First-principles data

r2SCAN run on CdInIO6 (No. 163) finished: average electron effective mass = 0.29 m0
r2SCAN+rVV10 run on CsLiZrBr6 (No. 163) finished: average electron effective mass = 7.80 m0
r2SCAN+rVV10 run on FrAuO2 (No. 63) finished: average electron effective mass = 1.90 m0
r2SCAN+rVV10 run on K3Bi2NpTe6 (C2/m) finished: average electron effective mass = 0.68 m0
r2SCAN+rVV10 run on La2ZrSe5 (No. 62) finished: average electron effective mass = 0.84 m0
r2SCAN run on Ca2Si (No. 225) finished: average electron effective mass = 0.49 m0
r2SCAN+rVV10 run on Rb3MgCl5 (No. 140) finished: average electron effective mass = 0.42 m0
r2SCAN+rVV10 run on HgCd2Te3 (Cc) finished: average electron effective mass = 0.06 m0
r2SCAN+U run on Sr2BiCrO6 (No. 12) finished: average electron effective mass = 0.70 m0
r2SCAN+rVV10 run on Fr2PdTe2 (No. 71) finished: average electron effective mass = 0.70 m0
r2SCAN+rVV10 run on C13H13N3O2S (P-1) finished: average electron effective mass = 7.50 m0
r2SCAN+U run on NiV2(NH3)2O6 (No. 62) finished: average electron effective mass = 2.50 m0